Relaxed structures from a DFT study of P on Si's site at the Si core of the basal 90° Shockley partial in SiC (P63mc)

They can include metastable forms and reference structures, such as a clean host or a free molecule. Learned potentials proposed many of the starting structures, and made any amorphous part.

The defect in the dipole's cell (C448PSi447, charge +1), relaxed in r2SCAN:
896
Lattice="19.5304 -20.1947 -1.4829 17.7455 20.1947 1.5496 0 0 12.3107" pbc="T T T"
C 7.011 -2.98 -0.084
Si 5.334 -2.254 -0.104
C 19.102 -17.97 -0.036
Si 20.905 -17.344 -0.036
C 20.983 -15.451 -0.012
C 15.689 -15.427 -0.015
Si 17.465 -14.8 -0.009
Si 22.778 -14.826 -0.004
C 17.499 -12.909 0.013
C 22.814 -12.921 0.022
Si 15.737 -12.276 0.014
Si 21.042 -12.285 0.02
Si 26.389 -12.314 0.046
C 10.43 -10.418 0.024
C 15.735 -10.399 0.032
C 21.052 -10.391 0.04
Si 13.963 -9.779 0.033
Si 19.272 -9.76 0.04
Si 24.619 -9.747 0.05
C 8.648 -7.953 0.005
Si 10.42 -7.357 0.038
C 31.813 -5.314 0.027
Si 6.935 -4.853 -0.033
Si 28.18 -4.578 0.037
C 33.731 -2.802 -0.009
C 28.177 -2.594 0.002
Si 31.963 -2.168 -0.028
C 26.399 -10.395 0.052
C 13.941 -7.902 0.051
C 19.25 -7.864 0.06
C 24.616 -7.829 0.065
C 29.973 -7.822 0.052
Si 15.696 -7.259 0.06
Si 21.022 -7.231 0.066
Si 26.399 -7.177 0.067
C 10.412 -5.508 0.062
C 15.644 -5.376 0.085
C 20.968 -5.339 0.088
C 26.385 -5.252 0.08
Si 12.139 -4.819 0.085
Si 17.391 -4.727 0.091
Si 22.736 -4.693 0.095
C 12.084 -2.934 0.133
C 17.277 -2.835 0.115
C 22.62 -2.799 0.125
Si 15.48 -2.219 0.125
Si 20.79 -2.187 0.119
Si 26.225 -2.073 0.131
C 20.576 -0.304 0.139
Si 18.768 0.323 0.129
Si 10.321 -2.407 0.156
C 15.255 -0.334 0.153
Si 13.427 0.279 0.198
Si 24.051 0.373 0.192
C 25.861 -0.213 0.291
C 9.896 -0.573 0.452
C 8.309 -0.559 1.101
C 29.621 -0.194 1.306
C 4.436 -2.876 1.447
Si 7.89 -2.392 1.442
Si 2.714 -2.214 1.45
C 2.93 -0.318 1.411
Si 4.761 0.293 1.365
Si 31.399 0.394 1.43
C 4.938 2.184 1.429
Si 6.779 2.768 1.438
Si 18.248 -17.331 1.506
C 23.657 -15.471 1.53
C 18.328 -15.442 1.526
Si 14.834 -14.775 1.528
Si 20.112 -14.811 1.531
C 14.857 -12.896 1.549
Si 7.767 -7.35 1.538
C 7.78 -5.495 1.521
C 31 -2.753 1.527
Si 34.67 -2.188 1.526
Si 29.207 -2.053 1.506
C 34.868 -0.291 1.483
Si 36.685 0.335 1.497
C 31.588 2.271 1.497
Si 33.364 2.885 1.514
Si 28.159 3.024 1.532
C 6.82 4.677 1.494
C 28.179 4.868 1.541
Si 29.948 5.447 1.538
Si 10.43 10.438 1.544
C 15.8 12.312 1.53
C 21.1 12.283 1.534
Si 17.586 12.931 1.527
Si 22.872 12.887 1.535
Si 12.242 12.972 1.529
C 17.645 14.826 1.505
C 22.909 14.763 1.511
Si 14.099 15.484 1.503
Si 19.437 15.451 1.5
C 19.554 17.349 1.468
Si 17.813 17.995 1.469
C 20.151 -12.913 1.554
C 25.488 -12.944 1.577
Si 13.092 -12.272 1.55
Si 18.384 -12.282 1.555
Si 23.713 -12.294 1.567
C 13.088 -10.408 1.567
C 18.388 -10.395 1.575
C 23.725 -10.388 1.584
Si 11.313 -9.807 1.566
Si 16.613 -9.765 1.576
Si 21.942 -9.754 1.583
Si 27.291 -9.747 1.595
C 11.302 -7.946 1.577
C 16.588 -7.876 1.596
C 21.928 -7.85 1.602
C 27.296 -7.816 1.602
Si 13.054 -7.298 1.592
Si 18.351 -7.243 1.602
Si 23.706 -7.209 1.607
Si 29.079 -7.172 1.59
C 13.019 -5.425 1.619
C 18.294 -5.355 1.625
C 23.666 -5.309 1.627
C 29.093 -5.232 1.577
Si 9.543 -4.917 1.602
Si 14.752 -4.752 1.629
Si 20.053 -4.714 1.631
Si 30.924 -4.662 1.564
Si 25.445 -4.645 1.63
C 10.51 2.086 1.648
C 15.938 2.202 1.65
C 21.25 2.229 1.646
C 26.429 2.39 1.64
Si 12.304 2.769 1.647
Si 17.7 2.838 1.64
Si 22.986 2.878 1.645
C 12.237 4.673 1.604
C 17.615 4.727 1.611
C 22.922 4.76 1.61
Si 8.627 5.288 1.561
Si 14.021 5.332 1.603
Si 19.379 5.365 1.607
Si 24.662 5.432 1.596
C 8.636 7.221 1.555
C 13.992 7.241 1.579
C 19.339 7.258 1.583
C 24.644 7.3 1.577
C 29.956 7.314 1.557
Si 12.204 7.864 1.57
Si 17.558 7.88 1.579
Si 22.868 7.895 1.579
Si 28.18 7.921 1.562
C 12.207 9.78 1.551
C 17.55 9.772 1.557
C 22.857 9.766 1.562
Si 15.777 10.407 1.551
Si 21.089 10.397 1.556
Si 26.397 10.38 1.566
C 9.557 -3.087 1.666
C 14.651 -2.86 1.661
C 19.934 -2.821 1.655
C 25.354 -2.743 1.666
Si 12.867 -2.26 1.681
Si 18.124 -2.201 1.655
Si 23.485 -2.157 1.667
C 17.92 -0.316 1.67
C 23.225 -0.278 1.717
Si 16.105 0.309 1.682
Si 21.419 0.339 1.68
C 12.577 -0.377 1.764
Si 10.705 0.186 1.892
Si 26.621 0.547 1.884
Si 7.493 0.207 2.747
Si 28.829 0.55 2.813
C 5.619 -0.36 2.875
C 19.103 -17.97 3.042
Si 20.903 -17.344 3.041
Si 6.935 -4.853 3.045
C 7.011 -2.98 2.993
Si 5.334 -2.254 2.974
C 32.238 -0.265 2.967
Si 2.073 0.322 2.957
Si 34.037 0.352 3.022
C 7.685 2.106 2.967
C 2.24 2.213 2.981
C 34.206 2.239 3.047
C 29.009 2.395 3.044
Si 4.057 2.827 2.976
Si 30.766 2.945 3.048
Si 5.931 5.333 3.034
C 14.975 14.844 3.044
C 20.289 14.807 3.044
Si 22.071 15.422 3.041
Si 16.78 15.465 3.04
C 16.893 17.365 3.013
C 20.984 -15.451 3.066
C 15.69 -15.426 3.062
Si 17.465 -14.8 3.068
Si 22.778 -14.826 3.073
C 17.499 -12.909 3.09
C 22.814 -12.921 3.1
Si 15.737 -12.275 3.091
Si 21.042 -12.285 3.098
Si 26.389 -12.314 3.124
C 10.429 -10.417 3.101
C 15.736 -10.398 3.11
C 21.052 -10.391 3.117
C 26.399 -10.395 3.13
Si 13.962 -9.779 3.111
Si 19.272 -9.759 3.118
Si 24.619 -9.747 3.127
C 8.648 -7.952 3.083
C 13.941 -7.902 3.129
C 19.25 -7.864 3.138
C 24.616 -7.829 3.142
C 29.973 -7.822 3.13
Si 10.42 -7.357 3.115
Si 15.696 -7.259 3.138
Si 21.022 -7.23 3.144
Si 26.398 -7.178 3.144
C 10.412 -5.508 3.139
C 31.813 -5.314 3.105
Si 28.178 -4.577 3.115
C 33.736 -2.811 3.069
C 28.171 -2.599 3.08
Si 31.97 -2.154 3.055
Si 9.545 2.693 3.139
C 9.528 4.627 3.118
C 14.936 4.711 3.149
C 25.546 4.832 3.136
C 30.814 4.814 3.071
Si 11.321 5.297 3.133
Si 16.709 5.354 3.145
Si 22.03 5.382 3.145
Si 27.299 5.468 3.092
C 11.311 7.222 3.111
C 16.671 7.253 3.121
C 21.996 7.267 3.122
C 27.296 7.326 3.1
Si 9.531 7.866 3.095
Si 14.885 7.873 3.115
Si 20.219 7.884 3.119
Si 25.519 7.913 3.112
C 9.537 9.791 3.083
C 14.882 9.774 3.093
C 20.208 9.768 3.098
C 25.511 9.772 3.106
Si 13.105 10.416 3.087
Si 18.438 10.403 3.092
Si 23.738 10.386 3.098
C 13.127 12.331 3.07
C 18.458 12.3 3.07
C 23.74 12.259 3.079
Si 14.921 12.944 3.065
Si 20.235 12.918 3.068
C 15.644 -5.376 3.163
C 20.968 -5.339 3.165
C 26.384 -5.254 3.158
Si 12.139 -4.819 3.162
Si 17.391 -4.728 3.168
Si 22.736 -4.693 3.173
C 12.084 -2.934 3.21
C 17.277 -2.835 3.193
C 22.621 -2.799 3.202
Si 10.321 -2.407 3.234
Si 15.48 -2.219 3.202
Si 20.791 -2.187 3.196
Si 26.223 -2.075 3.21
C 15.255 -0.334 3.23
C 20.578 -0.303 3.215
Si 18.769 0.323 3.206
C 13.245 2.171 3.199
C 18.606 2.215 3.183
C 23.867 2.26 3.191
Si 15.019 2.818 3.184
Si 20.356 2.852 3.179
Si 25.566 2.972 3.176
C 20.276 4.738 3.151
Si 13.427 0.279 3.276
Si 24.045 0.371 3.272
C 25.843 -0.22 3.377
C 9.896 -0.574 3.53
C 8.309 -0.559 4.178
C 29.623 -0.195 4.384
Si 4.759 0.293 4.442
C 4.436 -2.875 4.525
Si 7.89 -2.392 4.519
Si 2.713 -2.214 4.527
C 2.928 -0.318 4.488
Si 31.409 0.386 4.503
C 4.938 2.184 4.506
Si 6.779 2.768 4.515
C 19.553 17.35 4.546
Si 17.811 17.995 4.547
C 18.001 19.892 4.519
Si 18.248 -17.331 4.582
C 23.657 -15.471 4.608
C 18.329 -15.442 4.604
Si 14.835 -14.775 4.604
Si 20.112 -14.811 4.608
C 14.857 -12.896 4.627
C 20.151 -12.913 4.632
Si 13.092 -12.272 4.629
Si 18.384 -12.282 4.633
Si 23.713 -12.294 4.645
C 13.088 -10.408 4.646
Si 11.313 -9.806 4.643
Si 7.767 -7.35 4.616
C 7.78 -5.495 4.598
Si 30.924 -4.661 4.641
C 30.999 -2.757 4.608
Si 34.671 -2.187 4.602
Si 29.208 -2.052 4.58
C 34.876 -0.291 4.565
Si 36.683 0.334 4.577
C 31.589 2.271 4.575
Si 33.363 2.884 4.588
Si 28.164 3.023 4.604
C 6.82 4.677 4.571
C 28.179 4.868 4.619
Si 8.627 5.288 4.639
Si 29.948 5.452 4.616
C 8.636 7.221 4.633
C 29.955 7.318 4.636
Si 12.204 7.864 4.648
Si 28.18 7.922 4.64
C 12.206 9.78 4.628
C 17.55 9.772 4.635
C 22.857 9.766 4.64
Si 10.43 10.438 4.622
Si 15.777 10.407 4.628
Si 21.089 10.397 4.634
Si 26.397 10.38 4.643
C 15.8 12.311 4.607
C 21.1 12.283 4.611
Si 17.585 12.931 4.605
Si 22.872 12.887 4.613
Si 12.242 12.974 4.606
C 17.644 14.825 4.583
C 22.909 14.763 4.588
Si 14.1 15.483 4.581
Si 19.436 15.451 4.578
C 25.488 -12.944 4.655
C 18.388 -10.395 4.653
C 23.725 -10.388 4.661
Si 16.613 -9.765 4.654
Si 21.942 -9.754 4.661
Si 27.291 -9.747 4.672
C 11.302 -7.946 4.654
C 16.588 -7.876 4.674
C 21.928 -7.85 4.68
C 27.296 -7.817 4.679
Si 13.054 -7.298 4.67
Si 18.351 -7.243 4.68
Si 23.706 -7.209 4.685
Si 29.079 -7.171 4.668
C 13.019 -5.425 4.697
C 18.295 -5.355 4.703
C 23.665 -5.31 4.705
C 29.093 -5.233 4.655
Si 9.543 -4.917 4.679
Si 14.752 -4.752 4.707
Si 20.053 -4.714 4.709
Si 25.444 -4.646 4.708
C 9.557 -3.087 4.744
C 14.651 -2.86 4.739
C 19.934 -2.821 4.732
C 25.352 -2.745 4.745
Si 18.124 -2.201 4.733
Si 23.484 -2.157 4.746
C 17.92 -0.316 4.746
C 10.51 2.086 4.726
C 15.938 2.202 4.728
C 21.249 2.229 4.724
C 26.431 2.389 4.716
Si 12.304 2.769 4.725
Si 17.7 2.838 4.717
Si 22.985 2.878 4.723
C 12.237 4.673 4.682
C 17.615 4.727 4.689
C 22.922 4.761 4.688
Si 14.021 5.332 4.681
Si 19.379 5.365 4.685
Si 24.662 5.432 4.674
C 13.992 7.241 4.656
C 19.339 7.258 4.661
C 24.644 7.3 4.655
Si 17.558 7.88 4.656
Si 22.868 7.895 4.657
Si 12.867 -2.26 4.759
C 12.577 -0.377 4.841
C 23.22 -0.279 4.797
Si 16.105 0.309 4.76
Si 21.416 0.339 4.759
Si 10.705 0.186 4.969
Si 26.62 0.545 4.959
Si 7.493 0.207 5.824
Si 28.828 0.551 5.882
C 5.619 -0.36 5.952
Si 2.073 0.322 6.036
C 7.685 2.106 6.045
C 19.102 -17.97 6.119
Si 20.905 -17.344 6.119
C 20.983 -15.451 6.144
C 15.69 -15.427 6.14
Si 17.465 -14.8 6.145
Si 6.935 -4.853 6.122
C 7.011 -2.98 6.071
C 33.735 -2.811 6.147
Si 5.334 -2.254 6.051
Si 31.97 -2.153 6.132
C 32.237 -0.264 6.067
Si 34.036 0.352 6.099
C 2.24 2.213 6.058
C 34.206 2.239 6.125
C 29.01 2.395 6.12
Si 4.057 2.827 6.053
Si 30.766 2.946 6.117
C 30.814 4.814 6.15
Si 5.931 5.333 6.112
C 13.126 12.331 6.148
C 18.458 12.3 6.147
Si 14.921 12.943 6.143
Si 20.235 12.918 6.146
C 14.976 14.842 6.123
C 20.289 14.808 6.122
Si 22.071 15.422 6.118
Si 16.78 15.464 6.118
C 16.894 17.364 6.091
Si 22.778 -14.826 6.151
C 17.499 -12.909 6.168
C 22.814 -12.921 6.178
Si 15.737 -12.276 6.169
Si 21.042 -12.285 6.176
Si 26.389 -12.314 6.201
C 10.43 -10.418 6.179
C 15.736 -10.398 6.189
C 21.052 -10.391 6.195
C 26.399 -10.395 6.208
Si 13.963 -9.779 6.188
Si 19.272 -9.76 6.196
Si 24.619 -9.747 6.205
C 8.648 -7.953 6.161
C 13.941 -7.902 6.207
C 19.25 -7.864 6.216
C 24.616 -7.829 6.22
C 29.973 -7.821 6.208
Si 10.421 -7.357 6.193
Si 15.696 -7.259 6.216
Si 21.021 -7.231 6.222
Si 26.398 -7.178 6.221
C 10.412 -5.508 6.217
C 15.644 -5.376 6.241
C 20.968 -5.339 6.243
C 26.384 -5.254 6.236
C 31.812 -5.313 6.183
Si 12.139 -4.819 6.24
Si 17.391 -4.727 6.246
Si 28.178 -4.575 6.192
C 28.17 -2.598 6.159
Si 9.545 2.693 6.216
C 9.528 4.627 6.196
C 14.936 4.711 6.226
C 20.276 4.738 6.228
C 25.547 4.83 6.215
Si 11.321 5.297 6.211
Si 16.709 5.354 6.222
Si 22.029 5.382 6.223
Si 27.299 5.468 6.168
C 11.311 7.222 6.188
C 16.671 7.253 6.198
C 21.996 7.268 6.199
C 27.296 7.326 6.178
Si 9.531 7.866 6.173
Si 14.885 7.873 6.192
Si 20.219 7.884 6.196
Si 25.519 7.913 6.19
C 9.537 9.791 6.161
C 14.882 9.774 6.171
C 20.207 9.768 6.176
C 25.512 9.772 6.183
Si 13.105 10.417 6.165
Si 18.438 10.403 6.17
Si 23.738 10.386 6.176
C 23.74 12.259 6.157
Si 22.736 -4.693 6.25
C 12.084 -2.934 6.288
C 17.277 -2.835 6.27
C 22.62 -2.799 6.28
Si 10.321 -2.407 6.311
Si 15.481 -2.219 6.28
Si 20.79 -2.187 6.274
Si 26.222 -2.077 6.287
C 15.255 -0.334 6.308
C 20.575 -0.304 6.293
Si 18.767 0.323 6.284
C 13.245 2.171 6.277
C 18.605 2.215 6.261
C 23.867 2.26 6.269
Si 15.019 2.818 6.261
Si 20.355 2.852 6.257
Si 25.568 2.97 6.252
Si 13.427 0.279 6.353
Si 24.042 0.37 6.35
C 25.842 -0.22 6.455
C 9.896 -0.573 6.608
C 8.309 -0.558 7.256
C 29.615 -0.188 7.467
Si 4.761 0.293 7.519
C 4.436 -2.876 7.602
Si 7.89 -2.392 7.597
Si 2.714 -2.214 7.605
C 2.93 -0.318 7.565
C 34.867 -0.292 7.648
Si 31.396 0.397 7.576
C 4.938 2.184 7.584
Si 6.779 2.768 7.593
C 6.82 4.677 7.649
C 19.553 17.35 7.624
Si 17.811 17.995 7.624
C 18.001 19.891 7.599
Si 18.254 -17.329 7.66
C 23.657 -15.47 7.686
C 18.328 -15.442 7.681
Si 14.835 -14.778 7.681
Si 20.113 -14.81 7.686
C 14.857 -12.899 7.705
C 20.151 -12.913 7.71
C 25.488 -12.944 7.732
Si 13.092 -12.272 7.707
Si 18.383 -12.283 7.711
Si 23.713 -12.294 7.722
C 13.088 -10.408 7.723
C 18.388 -10.396 7.731
C 23.725 -10.388 7.739
Si 11.313 -9.807 7.721
Si 16.613 -9.765 7.731
Si 21.942 -9.754 7.739
Si 27.291 -9.746 7.75
C 11.302 -7.946 7.732
Si 7.767 -7.351 7.693
Si 13.054 -7.298 7.748
Si 29.079 -7.17 7.746
C 7.78 -5.495 7.676
C 29.093 -5.228 7.734
Si 30.924 -4.66 7.719
C 30.999 -2.75 7.688
Si 34.67 -2.188 7.677
Si 29.205 -2.048 7.657
Si 36.684 0.335 7.656
C 31.588 2.273 7.652
Si 33.364 2.886 7.662
Si 28.163 3.023 7.678
C 28.179 4.867 7.697
Si 8.627 5.288 7.716
Si 29.948 5.447 7.694
C 8.636 7.221 7.711
C 13.992 7.241 7.734
C 19.339 7.258 7.739
C 24.643 7.3 7.733
C 29.956 7.314 7.716
Si 12.204 7.865 7.725
Si 17.558 7.88 7.734
Si 22.868 7.895 7.734
Si 28.18 7.921 7.718
C 12.206 9.78 7.706
C 17.55 9.772 7.712
C 22.857 9.766 7.718
Si 10.43 10.439 7.699
Si 15.777 10.407 7.706
Si 21.089 10.397 7.711
Si 26.397 10.38 7.721
C 15.8 12.311 7.686
C 21.1 12.283 7.689
Si 17.585 12.931 7.682
Si 22.872 12.887 7.69
Si 12.242 12.974 7.684
C 17.644 14.825 7.661
C 22.909 14.763 7.666
Si 14.1 15.483 7.657
Si 19.436 15.451 7.655
C 16.588 -7.876 7.752
C 21.928 -7.85 7.757
C 27.296 -7.816 7.757
Si 18.351 -7.243 7.758
Si 23.706 -7.209 7.762
C 13.019 -5.425 7.775
C 18.294 -5.355 7.781
C 23.665 -5.309 7.783
Si 9.543 -4.917 7.757
Si 14.752 -4.752 7.784
Si 20.053 -4.714 7.787
Si 25.444 -4.646 7.785
C 9.557 -3.087 7.822
C 14.651 -2.86 7.817
C 19.934 -2.821 7.81
C 25.351 -2.746 7.823
Si 12.867 -2.26 7.837
Si 18.124 -2.201 7.811
Si 23.482 -2.157 7.823
C 17.92 -0.316 7.825
Si 16.105 0.309 7.838
Si 21.413 0.339 7.836
C 10.51 2.086 7.803
C 15.938 2.202 7.805
C 21.248 2.23 7.801
C 26.434 2.383 7.794
Si 12.304 2.769 7.803
Si 17.7 2.838 7.795
Si 22.984 2.878 7.8
C 12.237 4.673 7.759
C 17.615 4.727 7.767
C 22.921 4.761 7.766
Si 14.021 5.332 7.759
Si 19.378 5.366 7.762
Si 24.662 5.431 7.751
C 12.577 -0.377 7.919
C 23.214 -0.279 7.873
Si 10.705 0.186 8.047
Si 26.611 0.54 8.039
Si 7.493 0.207 8.902
C 5.619 -0.36 9.03
Si 28.832 0.559 8.972
C 7.011 -2.98 9.149
Si 5.334 -2.254 9.129
Si 2.076 0.322 9.113
C 7.685 2.106 9.123
C 2.241 2.213 9.136
Si 4.058 2.827 9.131
C 19.105 -17.969 9.197
Si 20.907 -17.344 9.197
C 20.984 -15.451 9.221
C 15.681 -15.438 9.217
Si 17.464 -14.805 9.223
Si 22.778 -14.825 9.229
C 17.496 -12.913 9.245
Si 15.736 -12.277 9.247
C 8.648 -7.952 9.238
Si 6.936 -4.853 9.2
C 33.732 -2.803 9.225
C 28.175 -2.58 9.242
Si 31.962 -2.169 9.218
C 32.216 -0.239 9.188
Si 34.055 0.36 9.184
C 34.207 2.24 9.201
C 29.007 2.398 9.2
Si 30.758 2.939 9.185
C 30.817 4.803 9.234
Si 5.931 5.333 9.189
Si 27.298 5.468 9.246
C 9.537 9.791 9.239
C 14.882 9.774 9.249
Si 13.105 10.416 9.242
Si 18.438 10.403 9.247
C 13.127 12.331 9.225
C 18.458 12.3 9.225
C 23.74 12.259 9.234
Si 14.921 12.944 9.221
Si 20.235 12.918 9.223
C 14.975 14.844 9.201
C 20.289 14.807 9.199
Si 22.071 15.422 9.196
Si 16.78 15.464 9.195
C 16.893 17.365 9.17
C 22.814 -12.92 9.255
Si 21.042 -12.285 9.253
Si 26.389 -12.314 9.279
C 10.429 -10.418 9.257
C 15.735 -10.399 9.266
C 21.052 -10.391 9.273
C 26.399 -10.395 9.285
Si 13.963 -9.779 9.266
Si 19.272 -9.76 9.274
Si 24.619 -9.747 9.283
C 13.941 -7.902 9.284
C 19.25 -7.864 9.293
C 24.616 -7.828 9.298
C 29.973 -7.822 9.285
Si 10.42 -7.357 9.271
Si 15.696 -7.259 9.294
Si 21.022 -7.231 9.299
Si 26.399 -7.176 9.299
C 10.412 -5.508 9.295
C 15.644 -5.376 9.318
C 20.968 -5.339 9.321
C 26.385 -5.25 9.314
C 31.813 -5.314 9.26
Si 12.139 -4.819 9.318
Si 17.391 -4.727 9.324
Si 22.736 -4.693 9.328
Si 28.179 -4.573 9.272
C 17.277 -2.835 9.348
C 18.605 2.215 9.338
C 23.866 2.26 9.345
Si 9.545 2.693 9.294
Si 15.019 2.818 9.339
Si 20.355 2.852 9.335
Si 25.567 2.969 9.33
C 9.528 4.627 9.274
C 14.936 4.711 9.304
C 20.276 4.738 9.306
C 25.546 4.829 9.291
Si 11.321 5.297 9.288
Si 16.709 5.354 9.3
Si 22.029 5.382 9.3
C 11.31 7.222 9.266
C 16.671 7.253 9.276
C 21.996 7.267 9.277
C 27.295 7.325 9.255
Si 9.531 7.866 9.25
Si 14.885 7.873 9.27
Si 20.219 7.884 9.274
Si 25.519 7.913 9.268
C 20.207 9.768 9.254
C 25.512 9.772 9.261
Si 23.738 10.386 9.254
C 12.084 -2.934 9.365
C 22.62 -2.799 9.358
Si 10.321 -2.407 9.389
Si 15.481 -2.218 9.358
Si 20.79 -2.187 9.352
Si 26.217 -2.074 9.364
C 15.255 -0.334 9.385
C 20.576 -0.303 9.372
Si 13.427 0.279 9.431
Si 18.768 0.323 9.362
Si 24.035 0.37 9.425
C 13.245 2.171 9.354
C 25.827 -0.223 9.525
C 9.896 -0.573 9.685
C 8.309 -0.558 10.333
C 2.93 -0.318 10.643
C 29.699 -0.16 10.561
Si 4.761 0.293 10.597
Si 18.253 -17.329 10.739
C 4.437 -2.876 10.68
Si 7.89 -2.392 10.675
Si 2.715 -2.214 10.683
Si 29.218 -2.058 10.743
C 34.884 -0.29 10.721
Si 36.694 0.335 10.732
P 31.425 0.386 10.661
C 4.938 2.184 10.662
C 31.578 2.211 10.726
Si 6.779 2.768 10.671
Si 33.376 2.875 10.743
C 6.82 4.677 10.727
C 17.645 14.826 10.738
C 22.909 14.763 10.744
Si 14.1 15.484 10.735
Si 19.437 15.451 10.733
C 19.554 17.349 10.702
Si 17.813 17.995 10.702
C 18.006 19.892 10.675
C 23.657 -15.47 10.764
C 18.328 -15.442 10.759
Si 14.833 -14.78 10.761
Si 20.113 -14.81 10.764
C 14.856 -12.9 10.781
C 20.15 -12.913 10.787
C 25.488 -12.944 10.81
Si 13.092 -12.272 10.783
Si 18.383 -12.283 10.788
Si 23.713 -12.294 10.8
C 13.088 -10.408 10.8
C 18.388 -10.396 10.808
C 23.725 -10.388 10.817
Si 11.313 -9.807 10.799
Si 16.613 -9.765 10.809
Si 21.942 -9.754 10.816
Si 27.291 -9.747 10.828
C 11.302 -7.946 10.81
C 16.588 -7.876 10.829
C 21.928 -7.85 10.835
C 27.296 -7.816 10.835
Si 7.767 -7.351 10.771
Si 13.054 -7.298 10.825
Si 18.351 -7.243 10.836
Si 23.706 -7.209 10.84
Si 29.079 -7.173 10.823
C 7.78 -5.495 10.754
C 29.093 -5.233 10.81
Si 9.543 -4.917 10.835
Si 30.923 -4.671 10.796
C 30.999 -2.762 10.762
Si 34.674 -2.186 10.757
Si 28.159 3.026 10.759
C 12.237 4.673 10.837
C 17.615 4.727 10.844
C 22.921 4.761 10.843
C 28.178 4.868 10.775
Si 8.627 5.288 10.794
Si 14.021 5.332 10.836
Si 19.378 5.366 10.84
Si 24.662 5.431 10.829
Si 29.946 5.449 10.771
C 8.636 7.221 10.788
C 13.992 7.241 10.812
C 19.339 7.258 10.816
C 24.643 7.3 10.81
C 29.955 7.315 10.792
Si 12.204 7.864 10.803
Si 17.558 7.88 10.812
Si 22.868 7.895 10.812
Si 28.179 7.921 10.796
C 12.207 9.78 10.784
C 17.55 9.772 10.79
C 22.857 9.766 10.795
Si 10.43 10.438 10.777
Si 15.777 10.407 10.784
Si 21.089 10.397 10.789
Si 26.397 10.38 10.799
C 15.8 12.312 10.763
C 21.1 12.283 10.767
Si 17.586 12.931 10.76
Si 22.872 12.887 10.768
Si 12.242 12.972 10.761
C 13.019 -5.425 10.852
C 18.294 -5.355 10.858
C 23.666 -5.309 10.861
Si 14.752 -4.752 10.862
Si 20.052 -4.714 10.864
Si 25.444 -4.644 10.864
C 9.557 -3.087 10.899
C 14.651 -2.86 10.894
C 19.933 -2.821 10.888
C 25.352 -2.744 10.902
Si 12.867 -2.26 10.914
Si 18.124 -2.201 10.889
Si 23.483 -2.156 10.902
C 17.92 -0.316 10.903
Si 16.105 0.309 10.915
Si 21.416 0.339 10.916
C 10.51 2.086 10.881
C 15.938 2.202 10.883
C 21.249 2.23 10.879
C 26.433 2.384 10.87
Si 12.304 2.769 10.88
Si 17.7 2.838 10.873
Si 22.985 2.878 10.878
C 12.577 -0.377 10.997
C 23.219 -0.278 10.954
Si 10.705 0.186 11.125
Si 26.627 0.537 11.087
Si 7.493 0.207 11.98
Si 28.841 0.552 12.048
C 5.619 -0.36 12.108
C 32.216 -0.243 12.16
Si 2.077 0.322 12.191
Si 34.054 0.36 12.247
C 7.685 2.106 12.2
C 2.241 2.213 12.214
Si 4.058 2.827 12.209
C 16.894 17.364 12.247
C 34.206 2.24 12.281
C 29 2.392 12.278
Si 30.755 2.934 12.291
C 30.814 4.801 12.298
Si 5.931 5.333 12.267
Si 27.298 5.468 12.325
C 11.311 7.222 12.344
C 27.295 7.326 12.333
Si 9.531 7.866 12.328
Si 14.885 7.873 12.348
Si 25.519 7.913 12.345
C 9.537 9.791 12.316
C 14.882 9.774 12.326
C 20.208 9.768 12.331
C 25.511 9.772 12.339
Si 13.105 10.416 12.32
Si 18.438 10.403 12.325
Si 23.738 10.386 12.331
C 13.127 12.331 12.303
C 18.458 12.3 12.303
C 23.74 12.259 12.312
Si 14.921 12.944 12.298
Si 20.235 12.918 12.301
C 14.975 14.846 12.278
C 20.29 14.807 12.277
Si 22.072 15.422 12.274
Si 16.781 15.464 12.273
C 13.245 2.171 12.432
C 18.605 2.215 12.416
C 23.868 2.261 12.422
Si 9.545 2.693 12.372
Si 15.019 2.818 12.417
Si 20.356 2.852 12.413
Si 25.568 2.97 12.408
C 9.528 4.627 12.351
C 14.936 4.711 12.382
C 20.276 4.738 12.384
C 25.546 4.83 12.368
Si 11.321 5.297 12.366
Si 16.709 5.354 12.378
Si 22.029 5.382 12.378
C 16.671 7.253 12.354
C 21.996 7.267 12.355
Si 20.219 7.884 12.352
C 18.007 19.892 13.754
